{"formula": "non-crystalline InGaZnO4 formed by cooling at 270 kelvin per picosecond", "case": "O atom (bonded to 1 In, 1 Ga and 1 Zn; 3.43 Å from the defect) at an O vacancy (charge +2; the missing O was bonded to 1 In, 1 Ga and 1 Zn; nearest metals In at 2.6 Å, Zn at 2.7 Å, Zn at 2.8 Å, Ga at 2.9 Å and In at 3.1 Å)", "xc": "r2SCAN", "remark": "such values missed their lab check; a learned potential made the glass; includes a lasting rearrangement of the glass", "NQCC C_Q for ¹⁷O [MHz]": 4.95, "EFG asymmetry parameter η": 0.20}